Calculated properties

compound & symmetry & method & mass density [g/cm³] & decomposition energy ΔE_d (compound minus competing phases) [meV per atom] & cohesive energy (E_coh) [eV atom⁻¹] & total DOS at the Fermi energy [per eV per atom] \\
\hline
S2 Sb3 Te2 & C2/m & r²SCAN+rVV10 & 5.49 & 120 & 2.86 & 0.24 \\